First-principles data

| Compound | Symmetry | Theory | Interband ε2 (3 eV) | Interband ε2 (5 eV) |
|---|---|---|---|---|
| ZrOsSi | Pnma, #62 | r2SCAN meta-GGA | 17 | 13 |